Calculated properties

| formula | space group | theory | IP [eV] |
|---|---|---|---|
| monoclinic Ca₂LaMoO₅N(100) surface | #4 | r²SCAN | 5.62 |